DFT results

[r2SCAN+rVV10] (101)-oriented alpha-cristobalite SiO2 with 4.9 surface NH2 sites per nm², band of the scissor of NH2 bonded to Hf and Si (mixed with the scissor of NH2 bonded to Si; 2 modes per cell) at the reacting site after the step N-H* + HfCl4 → N-HfCl3* + HCl, in-plane cell area of 1.6 nm² (remark: not checked against measurements; one of several forms of this termination; the product may have lower forms): IIR per cell (E ⊥ surface) = 11 km/mol
[HSE] diamond cubic Si, substitutional boron impurity next to a substitutional platinum impurity, charge 0, spin 1/2, about C3v symmetry, nucleus: Si with 3 Si at 2.37 to 2.39 Å and 1 Pt at 2.38 Å, 3.9 Å from the atom with the most spin, mean of 3 alike: integrated spin magnetization in the atom's Voronoi volume = 0.037 electrons, s-orbital spin population in the atom's PAW sphere = 0.002 electrons, p-orbital spin population in the atom's PAW sphere = 0.006 electrons, d-orbital spin population in the atom's PAW sphere = 0.004 electrons
[B3LYP-D4/C-PCM with no outer waters] [Sb(H2PO4)(OH)2(H2O)2](aq), roughly square pyramidal, singlet, ligand bound by 1 phosphoryl O, protonated at phosphoryl O ×2; ligand, in any protonation state: phosphate: highest ν_harm = 3837 cm^-1
[optB88-vdW//rev-vdW-DF2] the reaction CH3CH2OH* + I* → CH3CH2O* + HI* on Mo(110) (remark: not checked against measurements): ΔEr (each adsorbed species calculated separately) = 0.81 eV
[LAK on r2SCAN geometries] amorphous In-Ga-Zn oxide (In:Ga:Zn = 4:2:3), 96 O atoms, defect-free, quenched sample 3 (remark: such values missed their lab check; a learned potential made the glass): mean absolute ¹⁷O quadrupolar coupling constant C_Q over all sites = 3.25 MHz, magnitude of the ¹⁷O quadrupole coupling constant C_Q averaged over the 46 atoms with 3 metal nearest neighbors = 4.35 MHz, magnitude of the ¹⁷O quadrupole coupling constant C_Q averaged over the 50 atoms with 4 metal nearest neighbors = 2.25 MHz
[r²SCAN] alpha-Al2O3, hafnium-on-aluminum substitution, spin-polarized, total moment 0 μB at charge state -1 and 1 μB at charge state -2 (remark: one charge would lose its carrier to a band; from an extrapolated curve; such values missed their lab check): energy released on relaxing charge state -2 from the equilibrium geometry of charge state -1 to its own = 1.17 eV, Huang–Rhys factor in charge state -2, starting from the geometry of charge state -1 = 25
[PBEsol on r2SCAN geometries] CdTe [F-43m, No. 216], (111) coherent twin boundary, ortho-twin, ε∥ = −2% (biaxial) (remark: not checked against measurements): fault energy per unit area = 4.5 mJ/m²
[transition-state theory on HSE06-D3(BJ)//r2SCAN+rVV10] AlN(0001), with NH2 on three in four of the top Al atoms and NH3 on the rest, carrying the product of Mo(CO)6 → Mo(CO)5* + CO, reaction Mo(CO)5* + H2 → Mo(CO)4(H2)* + CO, 1.00 nm² cell, gas at 10 Pa (remark: not checked against measurements; a lower path may exist; the ligand could probably leave far faster unaided; the polar slab has an unscreened field; the saddle may be that of another motion): log k (base 10, k in s⁻¹) for the surface reaction from the adsorbed state at 250 °C = 1.5
[rev-vdW-DF2] Mo(HI)N_ads → MoN_ads + HI_ads on Mo2N(001) (β phase, Mo/N surface termination) (remark: this method missed its lab check): forward activation barrier from the adsorbed reactant = 0.36 eV
[r2SCAN+rVV10//rev-vdW-DF2] W(110) with adsorbed C2H2 (remark: the same calculation in rev-vdW-DF2 missed its lab check on binding energies): harmonic ΔG_ads at 200 °C, 10 Pa = -3.75 eV, harmonic ΔG_ads at 300 °C, 10 Pa = -3.49 eV, harmonic ΔG_ads at 400 °C, 10 Pa = -3.23 eV
[LAK on r2SCAN geometries] low-density a-InGaZnO4 model with ρ = 5.53 g·cm⁻³, O atom (bonded to 1 Ga and 2 Zn; 3.92 Å from the defect) at an O vacancy holding two H (charge 0; as two H on metals; the missing O was bonded to 3 In and 1 Ga; nearest metals Ga at 1.9 Å, In at 2.3 Å, In at 2.4 Å, In at 2.8 Å and In at 3.6 Å) (remark: such values missed their lab check; a learned potential made the glass; includes a lasting rearrangement of the glass): ¹⁷O quadrupole coupling C_Q (eQV_zz/h) = 4.14 MHz
[RPBE-D3//r2SCAN+rVV10] MoO2Cl2 adsorbed on hydroxylated hexagonal La2O3(0001), with 10.0 OH per nm², coverage 0.83 per nm², intact (remark: not checked against measurements; partly dissociated, with a bond stretched by over 18%; one of several forms of this termination; the surface is metastable, as it has a lower form; a bond of the surface opens): adsorption energy, negative when adsorption is favourable = -2.54 eV
[rev-vdW-DF2] NTa [P-62m, No. 189]: energy difference E(P-6m2) − E(this phase) = 0.012 eV/atom
[optB88-vdW//rev-vdW-DF2] reaction chd* → cyclo[CH2CHCHCHCHCH]* + H* on Al-terminated γ-TiAl(110), chd: 1,3-cyclohexadiene (remark: the same calculation in rev-vdW-DF2 missed its lab check): forward activation barrier from the adsorbed reactant = 0.83 eV, apparent activation energy relative to the gas-phase reactant = 0.15 eV
[r2SCAN+rVV10] the head-to-tail 90° domain wall on (011) in polar orthorhombic (Pca21) HfO2, a twin that exchanges b and c, by the operation (a,c,-b) (remark: not checked against measurements): domain-wall energy = 638.1 mJ/m², Em of the whole wall for one step, with O retained in its cation tetrahedron = 141.0 mJ/m², intrinsic coercive field for rigid wall motion at 0 K, with O atoms staying within their cation tetrahedra = 15 MV/cm, change in polarization across the wall, with oxygen staying in its cation tetrahedron = 76.6 μC/cm², domain-wall expansion (wall-normal) = 6 pm
[r2SCAN+rVV10] Ni(PF3)4 adsorption complex on clean Cu(111), coverage 1.14 per nm², reacted: split into NiP3F9 (on Cu) and PF3 (on Cu), 1 Ni-P bond opened (remark: this method missed its lab check; other products may be lower): reactive chemisorption energy, gas-phase reference (negative = exothermic) = -1.92 eV